formula, theory, remark, BDE_298 [kJ mol⁻¹]
gas-phase reaction Ru(CO)4(OH2) → Ru(CO)4 + H2O, r2SCAN-D4//PBE0-D3(BJ), this method missed its lab check, 36.3
gas-phase reaction Sn(NMe2)(OH)3 → Sn(NMe2)(OH)2 + OH, CCSD(T)//PBE0-D3(BJ), not checked against measurements; the program warned about an electronic state, 365.0